* amorphous Si3N4 with 4.3 NH2 and 4.3 NH per nm², reaction NH2* + BuCCH → C6H9* + NH3 (BuCCH = 1-hexyne), 1.16 nm² cell: r2SCAN+rVV10 (remark: its edge-sharing tetrahedra may be unusually reactive; one patch of a glass that a learned potential made; the slab has a lower form) length of the new Si-C bond in the product 1.82 Å
* stepped 4H-SiC(000-1) surface with bilayer steps, H-terminated except at the reaction site, reaction SiCl4(g) → SiCl3* + Cl* (dissociative adsorption; SiCl3 goes to the C atom and Cl to the Si atom) at an atom of a step's edge and a top atom bonded to it (bare Si and bare C), 2.62 nm² surface cell: r2SCAN+rVV10 length of the new Si-C bond in the product 1.85 Å, length of the new Cl-Si bond in the product 2.11 Å
* α-quartz SiO2(0001) with 9.7 F per nm², etch step (*O)SiF3 + CF2(g) → SiF3-CF2-*O (CF2 inserting into the Si-O back bond; once the site has reacted with 1 HF), 1.44 nm² cell: r2SCAN+rVV10 length of the new Si-C bond in the product 1.92 Å, length of the new O-C bond in the product 1.34 Å